compound; space group; case; functional; remark; solution energy (against bulk Ti and bulk Ta) [eV]
Ta5N6; P63/mcm; Ti on Ta's site, the lowest of the inequivalent sites; RPBE on r2SCAN geometries; not checked against measurements; -1.68